First-principles data

Formula	Space group	System	Functional	Remark	Ionization energy [eV]
(11-20)-oriented ordered Hg0.25Zn0.75Se surface	P3m1	film 10.1 angstroms in thickness	GGA-PBEsol	-	5.51
(010)-oriented MgCdZnTe3 surface	Imm2	film 11.2 angstroms in thickness	HSE	-	5.90
PbGe2Br6	-	neutral Br vacancy (V_Br) (next to 2 Ge and 1 Pb) in a sheet, cell size N_atoms = 27	r²SCAN	-	5.01
Sr2HfBiO6	P21/c	(010) surface, 11.9 Å film	HSE	-	5.92
(001)-oriented Ba2NiN2 surface	I4/mmm	film 18.9 angstroms in thickness	r²SCAN	-	1.59
(001)-oriented SrTcO3 surface	C2/m	film 8.2 angstroms in thickness	r²SCAN	-	3.91
ordered PtS0.5Se0.75Te0.75	-	two-dimensional (2D) nanosheet	SCAN+rVV10	doubtful	4.37
(11-20)-oriented Ta2TiSiC4 surface	P3m1	film 4.9 angstroms in thickness	r²SCAN	-	4.29
(100)-oriented Ag2S3 surface	Fdd2	film 12.0 angstroms in thickness	LDA	-	5.64
(100)-oriented ordered Mg0.4Cd0.6S0.2Te0.8 surface	Imm2	film 6.7 angstroms in thickness	HSE	-	6.08
PbCd2SeTe2	Cm	(010) surface, 9.0 Å film	LDA	-	5.15
W2MoS4Te2	-	two-dimensional (2D) nanosheet	LDA	doubtful	4.95
(010)-oriented K2HSBr surface	P21/m	film 7.2 angstroms in thickness	r²SCAN	-	4.95
(11-20)-oriented ordered Ga0.4Al0.6P0.2As0.8 surface	R3m	film 4.0 angstroms in thickness	HISS	-	6.30
(11-20)-oriented BeCdSSe surface	P3m1	film 17.1 angstroms in thickness	HSE	-	5.55
(001)-oriented clinopyroxene NaScGe2O6 surface	-	film 10.7 angstroms in thickness	GGA-PBEsol	-	5.98
(100)-oriented GdAlO3 perovskite surface	Pnma	film 8.0 angstroms in thickness	GGA-PBEsol	-	6.16
(001)-oriented PbTe2 surface	Pnnm	film 11.8 angstroms in thickness	SCAN	-	4.48
(100)-oriented Sr2Fe2OSe2F2 surface	I4/mmm	film 4.0 angstroms in thickness	r²SCAN	-	4.42
(001)-oriented NaSnF2Br surface	P21/m	film 7.7 angstroms in thickness	MS0	-	5.75
(100)-oriented Li2SrAsH surface	Cmcm	film 4.2 angstroms in thickness	SCAN	-	3.65
(11-20)-oriented SrSn2Te3 surface	P-3m1	film 6.8 angstroms in thickness	HISS	-	4.38
(001)-oriented La2GaN3 surface	C2/c	film 5.9 angstroms in thickness	MS-B86bl	-	3.56
CsH	P63/mmc	(10-10) surface, 18.6 Å film	SCAN+rVV10	-	2.32